Simulation summary

RPBE ΔSCF on r²SCAN+rVV10 geometries gives a Br atom (in Br3Ti; bonded to Ti, and to 3 Ru of the surface) of reacted TiBr4 (split into Br3Ti (on O and Ru) and Br (on Ru)) on Ru(0001), with a quarter layer of O in hcp hollows (2×2) (coverage 0.99 per nm²) (remark: not checked against measurements; other products may be lower) a BE(Br 3d5/2) + Φ(adsorbate-free surface) − BE(Br 3d5/2, Br bonded to Ti in TiBr4 gas) of -1.44 eV.

r²SCAN ΔSCF on r²SCAN+rVV10 geometries predicts that a Br atom (bonded to Ge of the surface; one of 2 alike) of reacted Br2 (split into 2 × Br (on Ge)) on bare Ge(100) slab with p(2×2) dimer buckling (coverage = 0.78/nm2) (remark: not checked against measurements; other products may be lower) has a Br 3d5/2 core-electron binding energy shift (ΔCEBE) relative to Br bound to Br in an isolated Br2 molecule of -4.09 eV, an initial-state term of ΔEB(Br 3d5/2) relative to Br bonded to Br in gaseous Br2 of -1.59 eV and a final-state contribution to the Br 3d5/2 core-level shift relative to Br bonded to Br in gas-phase Br2 of -2.50 eV.

HSE06 ΔSCF on r²SCAN+rVV10 geometries gives a Br atom (in Br3Sn; bonded to Sn, and to Zn of the surface; one of 2 alike) of the adsorbed product of the step O-H* + SnBr4 → O-SnBr3* + HBr on hydroxylated (0001) slab of wurtzite ZnO (bridging OH: 5.6 nm⁻²) (coverage = 0.92/nm2) (remark: not checked against measurements; the slab has an unscreened polarization field; the product may have lower forms) an EB(Br 3d5/2) − EB(Br 3d5/2, Br bonded to Sn in SnBr4 gas) of -4.09 eV.

PBEsol ΔSCF on r²SCAN+rVV10 geometries predicts that a Br atom (bonded to Ga of the surface; accepting 3 H bonds from O) of reacted HBr (split into Br (on Ga) and H (on O)) on hydroxylated β-Ga2O3(010), with 5.8 terminal OH and 5.8 bridging OH per nm² (coverage 0.73 per nm²) (remark: not checked against measurements; other products may be lower) has an EB(Br 3d5/2) − EB(Br 3d5/2, Br bonded to H in HBr gas) of -3.64 eV.

HSE06 ΔSCF on r²SCAN+rVV10 geometries gives a Br atom (bonded to Br, and to Hf of the surface) of intact adsorbed Br2 on (-111)-oriented monoclinic HfO2 after surface hydroxylation (2.3 × 10¹⁴ terminal and 2.3 × 10¹⁴ bridging OH groups/cm²) (coverage = 0.76/nm2) (remark: not checked against measurements; less sure, as electrons probably drifted into a level that the hole pulls down) a Br 3d5/2 core-electron binding energy shift (ΔCEBE) relative to Br bound to Br in an isolated Br2 molecule of -1.78 eV.